DFT results

When the (110) surface of Mg4In2N (I41/amd) (6.2 Å film) is calculated with HISS, the density of states N(E) averaged over approximately E$_F$ ± 0.2 eV is 0.389 states/eV per atom.